According to RPBE//r2SCAN+rVV10, the reaction Hhfac → hfac* + H* (by O-H scission; Hhfac = hexafluoroacetylacetone (enol)) on clean Ru(0001) (lateral cell area: 1.01 nm²) (remark: not checked against measurements) has a reaction energy (from the separated reactants to the adsorbed products, with the surface annealed) of -0.27 eV.
At the DD-PBE0 on r2SCAN+rVV10 geometries level, LaAlO3 (perovskite) ((110) film, -2% epitaxial strain, Imma phase) (remark: not checked against measurements) shows a theoretical band gap of 5.4 eV.
At the hybrid DFT (HSE06) level, H interstitial near the amorphous HfO2/amorphous In3GaZn2O8 interface (distance to interface 1 = 0.2 Å, in a-HfO2, CN(O) = 1 at q = +1, CN(In) = 1 and CN(Zn) = 1 at q = -1) (remark: one site in one model) shows a net spin moment (charge state +1) of 0.00 μB, a length of the H atom's shortest bond, to O (charge state +1) of 0.961 Å and an intrinsic atomic orbital (IAO) charge of the H atom (charge state +1) of 0.36 e.
According to r2SCAN+rVV10, a full inhibitor layer of hexanethiol (bound by HexSH + OH* → C6H13S* + H2O) on amorphous SiO2 with 4.1 OH per nm² (1.45 nm² cell, 3.4 molecules per nm²) (remark: one patch of a glass that a learned potential made; the full layer is unfavourable at 200 °C and 100 Pa; the slab has a lower form; this layer may not form) has a highest occupied level of the slab (relative to vacuum) of -5.30 eV and a lowest unoccupied level of the slab (relative to vacuum) of -1.08 eV.
At the rev-vdW-DF2 level, atomic Si on the Al-terminated θ-CuAl2(001) surface (1.4 Si/nm², most stable site) (remark: this method missed its lab check on pure metals) shows an adsorption energy (Si taken from solid Si, negative if exothermic) of 0.04 eV.
At the r2SCAN+rVV10 level, layered hexagonal GaN doped with 33.3 cat% Yb, held flat (0 GPa, Ga32Yb16N48 quasirandom supercell, single configuration) shows a volume per cation site of 25.20 Å³ and a c/a ratio of 1.340.
At the RPBE level, aluminum in place of rhodium at an asymmetric 52.2° Σ75 (3 -4 0)/(2 -11 10) grain boundary in RhAl with the CsCl structure (3.01 antisites per square nanometer, most stable of the structures examined) (remark: not checked against measurements) shows a segregation energy from a substitutional site in bulk RhAl (negative if bound) (mean per antisite atom) of -2.13 eV.
At the r2SCAN+rVV10 level, O adsorbed on clean NiAl(110), coverage 1.1 nm⁻² (lateral cell area of 0.92 nm²) (remark: this method missed its lab check on level shifts) shows a work function of 4.93 eV and a change in work function from the unmodified surface of 0.05 eV.
At the r2SCAN+rVV10 level, the reaction MoCl5 → MoCl4* + Cl* at a full inhibitor layer of isopropanol (bound by iPrOH → C3H7O* + ½ H2; 3.9 per nm²), less one molecule per cell, on clean Mo(110) (lateral cell area: 1.54 nm²) (remark: an unconfirmed saddle; the inhibitors move aside, over an unknown barrier) shows a reacting Mo-Cl distance at the transition state (shorter of two) of 2.99 Å, a reacting Mo-Cl distance at the transition state (longer of two) of 3.65 Å and a reacting Mo-Mo distance at the transition state of 3.76 Å.
According to ωB97M-V//r2SCAN+rVV10, the etch step (*N)2(*NH)Si(NH2) + HF(g) → (*N)2SiF(NH2)···*NH2 (HF adding across the Si-N back bond (to *NH)) on β-Si3N4(0001) terminated with 6.0 NH2/nm² and 6.0 NH/nm² (lateral cell area of 1.50 nm²) (remark: not checked against measurements) has an adsorption energy before reaction (negative if bound) of -0.67 eV and a reaction energy (from the separated reactants to the product) of 0.33 eV.
At the HSE06 + Boltzmann transport with a constant relaxation time level, LaIrIn2 (space group Cmcm) (DFT-r2SCAN optimised structure, a0 < c0 < b0) (remark: the same calculation in r2SCAN missed its lab check on Hall coefficients for a constant mean free path; the mean Hall coefficient's sign depends on the scattering that is assumed) shows an ordinary weak-field Hall coefficient at 295 K (negative if electron-like) (field along a) of -2.42 ×10⁻¹⁰ m³/C, an ordinary weak-field Hall coefficient at 295 K (negative if electron-like) (field along b) of 4.05 ×10⁻¹⁰ m³/C, an ordinary weak-field Hall coefficient at 295 K (negative if electron-like) (field along c) of 0.602 ×10⁻¹⁰ m³/C and an ordinary weak-field Hall coefficient at 295 K (negative if electron-like) (averaged over directions) of 0.744 ×10⁻¹⁰ m³/C.
According to hybrid DFT (HSE06), the nitrogen-on-oxygen substitutional defect in InGaZnO4 (amorphous) (O site originally coordinated by Ga (1.81 Å), Zn (2.00 Å) and In (2.10 Å)) (remark: a learned potential made the glass; not checked against measurements, and a related check on crystals missed; one site in one model) has a reaction energy of filling the O vacancy (negative if favourable) (from ½N2, charge 0 when empty and -1 when filled, Fermi level at the conduction band minimum) of 0.75 eV and a reaction energy of filling the O vacancy (negative if favourable) (from ½N2, charge +2 when empty and -1 when filled, Fermi level at the conduction band minimum) of 0.74 eV.